Simulation summary

According to SevenNet-l3i5 (machine-learned potential), Te3Se5 (space group Pm-3m) has a polycrystalline shear modulus in the Voigt-Reuss-Hill approximation of 4.65 GPa, a VRH-averaged elastic modulus E of 13.66 GPa, an elastic stiffness c11 of 76.04 GPa, an elastic stiffness c12 of 69.22 GPa, an elastic stiffness c44 of 5.73 GPa and a Γ-point frequency of the computational cell's topmost phonon branch of 136.6 cm⁻¹.
According to DFT-PBEsol, CeRu2Si2 (space group I4/mmm) has a heat of formation of -0.86 eV atom⁻¹.